Calculations on holes in Sb2OTe2 [C2/m] with r²SCAN+SOC (remark: The undoped crystal's own electrons and holes change the coefficient by 10 μV/K or more up to 10¹⁹ per cm³ at 300 K, up to 10²⁰ at 600 K and up to 10²⁰ at 900 K, and the second set's often at heavier doping and lower temperature too. Those values, of which some even have their sign reversed, hang on the gap, and on giving electrons and holes the same relaxation time. r2SCAN usually makes a gap too narrow. HSE06 gives these bands a gap of 0.35 eV) yield a thermopower S with 1e+18 carriers/cm³ at room temperature of -1 μV K⁻¹, a thermopower S with 1e+19 carriers/cm³ at room temperature of 342 μV K⁻¹, a thermopower S with 1e+20 carriers/cm³ at room temperature of 200 μV K⁻¹ and a thermopower S with 1e+21 carriers/cm³ at room temperature of 45 μV K⁻¹.
With r²SCAN+SOC, we obtain for electrons in orthorhombic CaZrO3 [Pnma] a thermopower S with 1e+18 carriers/cm³ at room temperature of -495 μV K⁻¹, a thermopower S with 1e+19 carriers/cm³ at room temperature of -301 μV K⁻¹, a thermopower S with 1e+20 carriers/cm³ at room temperature of -144 μV K⁻¹ and a thermopower S with 1e+21 carriers/cm³ at room temperature of -86 μV K⁻¹.
With HSE06, we obtain for electron carriers in rock-salt praseodymium(III) nitride [Fm$\bar{3}$m] a thermopower S with 1e+18 carriers/cm³ at room temperature of -403 μV K⁻¹, a thermopower S with 1e+19 carriers/cm³ at room temperature of -213 μV K⁻¹ and a thermopower S with 1e+20 carriers/cm³ at room temperature of -70 μV K⁻¹.
With HSE06+SOC, we obtain for electron carriers in double perovskite barium yttrium niobate a thermopower S with 1e+18 carriers/cm³ at room temperature of -656 μV K⁻¹, a thermopower S with 1e+19 carriers/cm³ at room temperature of -458 μV K⁻¹, a thermopower S with 1e+20 carriers/cm³ at room temperature of -265 μV K⁻¹ and a thermopower S with 1e+21 carriers/cm³ at room temperature of -89 μV K⁻¹.
Calculations on electrons in CsCl-type RbBr [Pm-3m] with HSE06+SOC yield a thermopower S with 1e+18 carriers/cm³ at room temperature of -346 μV K⁻¹, a thermopower S with 1e+19 carriers/cm³ at room temperature of -162 μV K⁻¹ and a thermopower S with 1e+20 carriers/cm³ at room temperature of -45 μV K⁻¹.
Calculations on electron carriers in Rb$_2$Si$_4$O$_9$ [P6$_3$/m] with r²SCAN+SOC yield a thermopower S with 1e+18 carriers/cm³ at room temperature of -388 μV K⁻¹, a thermopower S with 1e+19 carriers/cm³ at room temperature of -198 μV K⁻¹ and a thermopower S with 1e+20 carriers/cm³ at room temperature of -60 μV K⁻¹.
Calculations on holes in InAlSeS2 [Cmc21] with HSE06+SOC yield a thermopower S with 1e+18 carriers/cm³ at room temperature of 609 μV K⁻¹, a thermopower S with 1e+19 carriers/cm³ at room temperature of 412 μV K⁻¹, a thermopower S with 1e+20 carriers/cm³ at room temperature of 222 μV K⁻¹ and a thermopower S with 1e+21 carriers/cm³ at room temperature of 76 μV K⁻¹.
Calculations on valence-band holes in TeSO$_4$ [Ima2] with r²SCAN+SOC yield a thermopower S with 1e+18 carriers/cm³ at room temperature of 720 μV K⁻¹, a thermopower S with 1e+19 carriers/cm³ at room temperature of 522 μV K⁻¹, a thermopower S with 1e+20 carriers/cm³ at room temperature of 325 μV K⁻¹ and a thermopower S with 1e+21 carriers/cm³ at room temperature of 134 μV K⁻¹.
Calculations on electrons in CaZn2As2 [P-3m1] with HSE06+SOC yield a thermopower S with 1e+18 carriers/cm³ at room temperature of -502 μV K⁻¹, a thermopower S with 1e+19 carriers/cm³ at room temperature of -308 μV K⁻¹, a thermopower S with 1e+20 carriers/cm³ at room temperature of -138 μV K⁻¹ and a thermopower S with 1e+21 carriers/cm³ at room temperature of -34 μV K⁻¹.
Calculations on holes in Zn3Al2Te6 [R3] with HSE06+SOC yield a thermopower S with 1e+18 carriers/cm³ at room temperature of 512 μV K⁻¹, a thermopower S with 1e+19 carriers/cm³ at room temperature of 316 μV K⁻¹, a thermopower S with 1e+20 carriers/cm³ at room temperature of 134 μV K⁻¹ and a thermopower S with 1e+21 carriers/cm³ at room temperature of 32 μV K⁻¹.
With HSE06+SOC, we obtain for electrons in Sn3O4 [P21/c] a thermopower S with 1e+18 carriers/cm³ at room temperature of -493 μV K⁻¹, a thermopower S with 1e+19 carriers/cm³ at room temperature of -297 μV K⁻¹, a thermopower S with 1e+20 carriers/cm³ at room temperature of -120 μV K⁻¹ and a thermopower S with 1e+21 carriers/cm³ at room temperature of -25 μV K⁻¹.
With r²SCAN+SOC, we obtain for electron carriers in GaAgGeSe$_4$ [I$\bar{4}$] a thermopower S with 1e+18 carriers/cm³ at room temperature of -282 μV K⁻¹, a thermopower S with 1e+19 carriers/cm³ at room temperature of -114 μV K⁻¹ and a thermopower S with 1e+20 carriers/cm³ at room temperature of -47 μV K⁻¹.
With r²SCAN+SOC, we obtain for valence-band holes in C40 chromium disilicide (remark: The undoped crystal's own electrons and holes change the coefficient by 10 μV/K or more up to 10¹⁹ per cm³ at 600 K and up to 10²⁰ at 900 K, and the second set's often at heavier doping and lower temperature too. Those values hang on the gap, and on giving electrons and holes the same relaxation time. HSE06 gives these bands a gap of 1.37 eV) a thermopower S with 1e+18 carriers/cm³ at room temperature of 608 μV K⁻¹, a thermopower S with 1e+19 carriers/cm³ at room temperature of 410 μV K⁻¹, a thermopower S with 1e+20 carriers/cm³ at room temperature of 219 μV K⁻¹ and a thermopower S with 1e+21 carriers/cm³ at room temperature of 89 μV K⁻¹.
Calculations on valence-band holes in UBaSi$_2$O$_8$ [Cmcm] with r²SCAN+SOC (remark: The holes are so heavy that they may hop rather than move in bands, which the calculation assumes) yield a thermopower S with 1e+18 carriers/cm³ at room temperature of 746 μV K⁻¹, a thermopower S with 1e+19 carriers/cm³ at room temperature of 548 μV K⁻¹, a thermopower S with 1e+20 carriers/cm³ at room temperature of 350 μV K⁻¹ and a thermopower S with 1e+21 carriers/cm³ at room temperature of 154 μV K⁻¹.
With HSE06+SOC, we obtain for electron carriers in Ag$_2$HgI$_4$ (silver mercuric iodide) [I$\bar{4}$] a thermopower S with 1e+18 carriers/cm³ at room temperature of -322 μV K⁻¹, a thermopower S with 1e+19 carriers/cm³ at room temperature of -143 μV K⁻¹ and a thermopower S with 1e+20 carriers/cm³ at room temperature of -41 μV K⁻¹.
With HSE06+SOC, we obtain for electron carriers in Rb$_3$Nb(O$_2$)$_4$ (rubidium tetraperoxoniobate) [I$\bar{4}$2m] a thermopower S with 1e+18 carriers/cm³ at room temperature of -597 μV K⁻¹, a thermopower S with 1e+19 carriers/cm³ at room temperature of -399 μV K⁻¹, a thermopower S with 1e+20 carriers/cm³ at room temperature of -210 μV K⁻¹ and a thermopower S with 1e+21 carriers/cm³ at room temperature of -64 μV K⁻¹.